Calculated properties

Q: What does ωB97X-D3(BJ) give for gaseous SiHI2N(CH3)2?
A: The dipole moment is 2.42 D.